Mg2PdPt in I4/mmm was studied in DFT-r2SCAN, where its optical dielectric constant (real part, 633 nm) equals -12 and its optical dielectric constant (imaginary part, 633 nm) equals 13.

Sr2Ag3Al5 in Ibam was studied in DFT-r2SCAN, where its optical dielectric constant (real part, 633 nm) equals -8.5 and its optical dielectric constant (imaginary part, 633 nm) equals 14.

Ba3CaZn3 in Cmcm was studied in DFT-r2SCAN, where its optical dielectric constant (real part, 633 nm) equals -8.8 and its optical dielectric constant (imaginary part, 633 nm) equals 9.2.

Within r²SCAN+rVV10, Y5Si2Sb2 in Cmce is found to have an optical dielectric constant (real part, 633 nm) of 5.9 and an optical dielectric constant (imaginary part, 633 nm) of 16.

Within DFT-r2SCAN, Fe5RhIr2 in I4/mmm is found to have an optical dielectric constant (real part, 633 nm) of 4.7 and an optical dielectric constant (imaginary part, 633 nm) of 22.

Within DFT-r2SCAN, NbNiRuRh in Pmmm is found to have an optical dielectric constant (real part, 633 nm) of 3.8 and an optical dielectric constant (imaginary part, 633 nm) of 52.

Zr2Te3 in C2/m was studied in r²SCAN+rVV10, where its optical dielectric constant (real part, 633 nm) equals 1.9 and its optical dielectric constant (imaginary part, 633 nm) equals 8.5.

Within DFT-r2SCAN, Zr2FeCu in Fm-3m is found to have an optical dielectric constant (real part, 633 nm) of 0.83 and an optical dielectric constant (imaginary part, 633 nm) of 16.

Within DFT-r2SCAN, Sc3AlO in Pm-3m is found to have an optical dielectric constant (real part, 633 nm) of 2.0 and an optical dielectric constant (imaginary part, 633 nm) of 27.

Within DFT-r2SCAN, Y4Pt3Ag in Pm is found to have an optical dielectric constant (real part, 633 nm) of -1.4 and an optical dielectric constant (imaginary part, 633 nm) of 12.

Within DFT-r2SCAN, Hf6SiBi2 in P-62m is found to have an optical dielectric constant (real part, 633 nm) of 9.7 and an optical dielectric constant (imaginary part, 633 nm) of 29.

Y2Ni3RuGe4 in P-4m2 was studied in DFT-r2SCAN, where its optical dielectric constant (real part, 633 nm) equals -1.0 and its optical dielectric constant (imaginary part, 633 nm) equals 14.